| formula | system | method | remark | IR intensity per cell from the dynamic dipole normal to the surface [km/mol] |
|---|---|---|---|---|
| SiO2(101) (α-cristobalite, 4.9 single silanols/nm²) | band of the Si-O stretch of OH bonded to Hf and Si (one mode per cell) at the reacting site after the step O-HfCl3* + NH3 → O-HfCl2(NH2)* + HCl (earlier: HfCl4 binds at O-H and loses Cl as HCl), A_cell = 1.6 nm² | rev-vdW-DF2 | not checked against measurements; the product may have lower forms | 48 |